Calculated properties

- O interstitial near the amorphous HfO₂/amorphous In₃GaZn₂O₈ interface, 0.9 Å into the amorphous HfO2 from interface 1, bonded to 2 Hf + 1 O at charge +1, bonded to 1 Hf + 1 In + 1 Zn at charge -2: hybrid DFT (HSE06) (remark: one site in one model; shallow levels aren't counted) stable charge state at the a-In₃GaZn₂O₈ VBM 1 e, equilibrium charge state at E_F = E_C in a-In₃GaZn₂O₈ -2 e